We ran optB88-vdW//rev-vdW-DF2 on Ru(0001) bearing an EtCp adlayer (1.59 nm² surface supercell) (remark: not checked against measurements) and found that its average formation energy per adsorbate at a coverage of 0.6 nm⁻², relative to gas-phase CH4 and H2 is 4.62 eV, its average formation energy per adsorbate at a coverage of 1.3 nm⁻², relative to gas-phase CH4 and H2 is 4.70 eV, its average formation energy per adsorbate at a coverage of 1.9 nm⁻², relative to gas-phase CH4 and H2 is 4.76 eV, its average formation energy per adsorbate at a coverage of 2.5 nm⁻², relative to gas-phase CH4 and H2 is 4.81 eV, its average formation energy per adsorbate at a coverage of 3.1 nm⁻², relative to gas-phase CH4 and H2 is 5.35 eV and its average formation energy per adsorbate at a coverage of 4.4 nm⁻², relative to gas-phase CH4 and H2 is 6.05 eV.
When an adlayer of (CH3)3CN on Mo/Si-terminated tetragonal MoSi2(110) (1.61 nm² cell) is calculated with r2SCAN+rVV10//rev-vdW-DF2 (remark: not checked against measurements; a forced packing, past saturation), the coverage-dependent average formation energy per adsorbate, θ = 3.7 nm⁻², relative to CH4, NH3 and H2 in the gas phase is 2.51 eV.